Calculated properties

[WC] niobium nitride (NbN) (space group Fm-3m, cubic), at 1.5 GPa: average Fermi velocity = 8.751 10⁵ m/s
[PBEsol] NbRu2Al3 (space group P4/mmm), +1.12% shear strain between [001] and [100]: DOS near EF (about ±0.2 eV) = 0.742 states/eV per atom, strain energy = 0.689 meV atom⁻¹, τ_shear = 1.397 GPa
[SCAN+rVV10] Ti (space group P6/mmm): DOS near EF (about ±0.2 eV) = 0.869 states/eV per atom, average Fermi velocity = 2.182 10⁵ m/s
[TASK] PoSe2 (space group R-3m, rhombohedral): hole effective mass (harmonic mean over directions) = 0.299 mₑ
[PBEsol] ZrNbCr2Ge2 (space group P4mm, tetragonal): DOS near EF (about ±0.2 eV) = 1.156 states/eV per atom, spin polarisation near the Fermi level = 18.95 %, max. atomic spin moment ms = 0.211 μB
[PBEsol] SrNbF6 (space group Fm-3m, cubic): average volume per atom = 20.9 Å^3/atom
[LDA] Zr2TiPt4Si4 (space group Immm, orthorhombic): DOS near EF (about ±0.4 eV) = 0.414 states/eV per atom
[LDA] ilmenite-type magnesium metasilicate, +1.5% biaxial strain in the (11-20) plane: computed smallest valence-to-conduction band gap at the same k-point = 6.059 eV [lab value: unstrained MgSiO3 (enstatite, Pbca): band gap = 8.8 eV (300 K, normal-incidence specular reflectance)]
[HSE06] GaIn3AlN5 (space group Imm2, orthorhombic): formation enthalpy = -0.30 eV/atom
[PBEsol] V2IrCo (space group R-3m, rhombohedral) (remark: not the ground state): mass density = 11.51 g/cm^3, average distance from each atom to its closest neighbor = 2.543 Å, lattice parameter a = 4.152 Å, c lattice constant = 10.23 Å, ⟨d⟩ from the V site to its 8 NNs = 2.548 Å
[BEEF-vdW] Rb5RhSeO2 (space group P4/mmm, tetragonal): elastic modulus C44 = 7.40 GPa, max. atomic spin moment ms = 1.343 μB, Poisson's ratio (Voigt–Reuss–Hill average) = 0.286, polycrystalline P-wave velocity = 3.047 km s⁻¹, shear sound speed (polycrystalline) = 1.667 km s⁻¹, Debye temperature from elastic constants = 169.9 K
[PET-MAD-S 1.6 (machine-learned potential)] AuVO3 (space group R-3, rhombohedral): average volume per atom = 12.2 Å^3/atom
[r²SCAN] antifluorite Mg2Ge (space group Fm-3m), +1% uniaxial strain along [001]: photon energy at which the absorption coefficient reaches 10 μm⁻¹ = 2.203 eV, reflectance at 589 nm = 45.24 %, n(589 nm) = 5.099, absorption index k at 589 nm = 0.214, n(193 nm) = 0.580, absorption index k at 193 nm = 2.221 [lab value: unstrained Mg2Ge (Fm-3m): refractive index = 3.9 (at 550 nm, approximate value)]
[HSE06] NaAg2AlCl6 (space group R3, rhombohedral), +0.8% biaxial strain in the (10-10) plane: computed smallest valence-to-conduction band gap at the same k-point = 4.370 eV
[AM05] Ti2ZnGa (space group P4/mmm, tetragonal), +1.2% biaxial strain in the (001) plane: average volume per atom = 15.1 Å^3/atom
[OFR2] In2BPAs2 (space group Imm2, orthorhombic) (remark: doubtful: it includes the strain energy of another functional's geometry): formation enthalpy = 0.02 eV/atom